First-principles data

Within r²SCAN+rVV10, the ligand transfer F* + BBr3 → Br* + BFBr2, which hands Br to a top Ga atom (originally bonded to 5 F) on fivefold-coordinated site on GaF3(01-12) (cell area 2.01 nm²) is found to have a bond distance of the new Br–Ga bond in the final state of 2.75 angstrom.